Within HSE06 on r2SCAN geometries, an O atom (bonded to 1 In, 1 Ga and 2 Zn; 2.63 Å from the defect) at interstitial H (charge -1; as H on metal; nearest metals Zn at 1.7 Å, Zn at 1.7 Å, Zn at 2.4 Å, Zn at 3.1 Å and In at 3.1 Å) in amorphous indium gallium zinc oxide with an atomic ratio of In:Ga:Zn = 1:3:2 (remark: such values missed their lab check; a learned potential made the glass; usually not the lowest form at this charge) is found to have a ¹⁷O QCC (C_Q) of 1.56 MHz.